DFT results

tetragonal NbRu2Al (P4/mmm); PBEsol+DMFT; long-time d-shell moment in the paramagnet (maximum over sites) 0.040 μ_B; maximum short-time (τ = 0) d-shell moment 1.675 μ_B; mass enhancement m*/m 1.090
tetragonal LaCoBi2 (P4/nmm); PBEsol+DMFT; long-time d-shell moment in the paramagnet (maximum over sites) 0.816 μ_B; maximum short-time (τ = 0) d-shell moment 1.556 μ_B; mass enhancement m*/m 2.558
orthorhombic YCo2Ge (Cmcm); PBEsol+DMFT; long-time d-shell moment in the paramagnet (maximum over sites) 0.316 μ_B; maximum short-time (τ = 0) d-shell moment 1.457 μ_B; mass enhancement m*/m 1.487
orthorhombic CrFeIr6 (Pmma), 2/2 superlattice; PBEsol+DMFT (remark: not the ground state); long-time d-shell moment in the paramagnet (maximum over sites) 1.368 μ_B; maximum short-time (τ = 0) d-shell moment 2.219 μ_B; mass enhancement m*/m 1.661
trigonal Ru3Co2Ni (P3m1); PBEsol+DMFT; long-time d-shell moment in the paramagnet (maximum over sites) 0.967 μ_B; maximum short-time (τ = 0) d-shell moment 1.687 μ_B; mass enhancement m*/m 2.065
orthorhombic NdCo2In (Pmma); PBEsol+DMFT; long-time d-shell moment in the paramagnet (maximum over sites) 0.644 μ_B; maximum short-time (τ = 0) d-shell moment 1.547 μ_B
orthorhombic CrMnAs2 (Pmn2_1); PBEsol+DMFT; long-time d-shell moment in the paramagnet (maximum over sites) 1.729 μ_B; maximum short-time (τ = 0) d-shell moment 2.492 μ_B
tetragonal TiNbCu4Al2 (P4/mmm), 2/2 superlattice; PBEsol+DMFT; long-time d-shell moment in the paramagnet (maximum over sites) 0.463 μ_B; maximum short-time (τ = 0) d-shell moment 1.764 μ_B; mass enhancement m*/m 1.292
tetragonal Ni2Al (I4/mcm); PBEsol+DMFT; long-time d-shell moment in the paramagnet (maximum over sites) 0.097 μ_B; maximum short-time (τ = 0) d-shell moment 0.970 μ_B; mass enhancement m*/m 1.448
TaAuCoCd (I-4m2); PBEsol+DMFT; long-time d-shell moment in the paramagnet (maximum over sites) 0.871 μ_B; maximum short-time (τ = 0) d-shell moment 1.551 μ_B; mass enhancement m*/m 2.542
rhombohedral Cu2CrSbTe4 (R-3m), 2/2 superlattice; PBEsol+DMFT; long-time d-shell moment in the paramagnet (maximum over sites) 3.547 μ_B; maximum short-time (τ = 0) d-shell moment 3.726 μ_B
MnFe (Pm-3m); PBEsol+DMFT; long-time d-shell moment in the paramagnet (maximum over sites) 1.980 μ_B; maximum short-time (τ = 0) d-shell moment 2.683 μ_B
D022 NbAl3; PBEsol+DMFT; long-time d-shell moment in the paramagnet (maximum over sites) 0.057 μ_B; maximum short-time (τ = 0) d-shell moment 1.700 μ_B; mass enhancement m*/m 1.086
orthorhombic ordered Mo0.5W0.5Pt2 (Pmmn), 2/2 superlattice; PBEsol+DMFT; long-time d-shell moment in the paramagnet (maximum over sites) 0.140 μ_B; maximum short-time (τ = 0) d-shell moment 1.790 μ_B; mass enhancement m*/m 1.047
tetragonal Gd2MoO2 (I4/mmm); PBEsol+DMFT; long-time d-shell moment in the paramagnet (maximum over sites) 4.086 μ_B; maximum short-time (τ = 0) d-shell moment 4.198 μ_B
tetragonal IrRh2Al3 (P4/mmm); PBEsol+DMFT; long-time d-shell moment in the paramagnet (maximum over sites) 0.024 μ_B; maximum short-time (τ = 0) d-shell moment 1.117 μ_B; mass enhancement m*/m 1.058